First-principles data

Within DFT (PBEsol), the (010) surface of CoRhAs2 in P21/m (7.0 Å film) is found to have a work function of 5.13 eV.
A Cu atom occupying a Zn lattice site (Cu$_{\mathrm{Zn}}$) (site 1 of 2) in La$_{4}$Zn$_{3}$Si$_{5}$ in P$\bar{6}$m2 (on 1 of 9 sublattice sites) was studied in DFT (PBEsol), where its density of states within about 0.4 eV of the Fermi energy equals 0.488 states/eV per atom.
A P atom occupying a Ge lattice site (P$_{\mathrm{Ge}}$) in CaMgGe in P4/nmm (on 1 of 8 sublattice sites) was studied in TM (remark: doubtful: it includes the strain energy of another functional's geometry), where its energy of substitution equals -0.45 eV.
Fe$_{4}$Pt$_{5}$ in I4/mmm was studied in PET-OMat-S (machine-learned potential) (remark: without LO-TO splitting), where its top zone-centre optical mode equals 226 cm-1.
LaPt4Zn in F-43m was studied in r²SCAN+SOC, where its density of states within about 0.4 eV of the Fermi energy equals 0.433 states/eV per atom.
La$_{2}$AlSi in Amm2 was studied in DFT (r2SCAN), where its density of states within about 0.2 eV of the Fermi energy equals 0.859 states/eV per atom and its mean Fermi velocity ⟨v$_{F}$⟩ equals 2.653 10⁵ m/s.
Within DFT (PBEsol), Co substituting for Ga in Ga2S3 in I41md (1 in 16) is found to have a net spin magnetic moment per cell of 2 μ_B and a maximum local spin moment of 1.362 μ_B.
Within DFT (PBEsol), a (100) slab of SrInAlTe$_{4}$ (with a thickness of about 12 Å, orientation given in the ordered crystal's own axes) is found to have a conduction band minimum below the vacuum level of 4.38 eV.